AuKICl (R3m) / WC / orientationally averaged effective hole mass (harmonic average) 1.582 m_0